First-principles data

Cu$_3$InGa$_2$O$_6$ (#12)
functional: B3LYP
calculated electronic band gap: 2.52 eV

Cs$_2$TiCl$_6$ (#225), ε$_{biax}$ = +1.6% in the (001) plane, all other strains zero
functional: PET-OMAD-S (machine-learned potential)
E(ε) − E(0): 1.256 meV atom⁻¹
avg. in-plane stress (+ = tension): 0.404 GPa

WSiC$_2$ (#160)
functional: PBEsol
elastic tensor component C$_{13}$: 125.7 GPa
elastic tensor component C$_{33}$: 461.9 GPa
elastic tensor component C$_{44}$: 80.24 GPa
polarization-averaged intraband plasma energy: 3.598 eV
basal-plane Drude plasma energy ħω_p: 3.892 eV
Drude plasma energy ħω_p along the c axis: 2.923 eV

IrCu (P-6m2)
functional: r2SCAN
E$_{form}$: 0.13 eV atom⁻¹

half-Heusler HfNiSi
functional: PBE
conduction-band effective mass: 0.64 mₑ

ε-TaN (#189)
functional: r2SCAN
density of electronic states g(E) within roughly 0.2 eV on either side of the Fermi level: 0.085 states/eV per atom
polarization-averaged intraband plasma energy: 3.252 eV
basal-plane Drude plasma energy ħω_p: 3.266 eV
Drude plasma energy ħω_p along the c axis: 3.224 eV
directionally averaged resistivity–mean free path product: 36.08 10⁻¹⁶ Ω m²
bulk resistivity × MFP, basal plane: 34.67 10⁻¹⁶ Ω m²

CdGeN$_2$ (#166)
functional: PET-MAD-S 1.6+D3(BJ) (machine-learned potential)
modulus of rigidity (Hill average): 89.06 GPa
Young's modulus E in the Hill approximation: 233.5 GPa
elastic tensor component C$_{11}$: 361.3 GPa
elastic tensor component C$_{12}$: 142.4 GPa
elastic tensor component C$_{13}$: 111.1 GPa
elastic tensor component C$_{33}$: 399.5 GPa

white tin (Sn)
functional: PW91
density of electronic states g(E) within roughly 0.2 eV on either side of the Fermi level: 0.501 states/eV per atom
Fermi-surface average of v$_F$: 12.39 10⁵ m/s
polarization-averaged intraband plasma energy: 8.879 eV
basal-plane Drude plasma energy ħω_p: 9.205 eV
Drude plasma energy ħω_p along the c axis: 8.188 eV
directionally averaged resistivity–mean free path product: 8.445 10⁻¹⁶ Ω m²